Calculated properties

crystal; system; method; remark; Arrhenius activation energy of molecular desorption (250 °C) [eV]; log10 of the rate constant of molecular desorption in s⁻¹ (150 °C); log10 of the rate constant of molecular desorption in s⁻¹ (250 °C); log10 of the rate constant of molecular desorption in s⁻¹ (350 °C)
amorphous SiO2 film surface with an areal OH density of 4.1/nm²; "bis(tert-butylimido)bis(dimethylamido)molybdenum adsorbed on a full inhibitor layer of acetic acid (bound by AcOH + OH* → C2H3O2* + H2O; 3.4 per nm²), 1.45 nm² cell"; transition-state theory on optB88-vdW//r²SCAN+rVV10; "not checked against measurements; one patch of a glass that a learned potential made; the slab has a lower form; with estimated vibrations"; 1.07; 7.0; 9.4; 11.1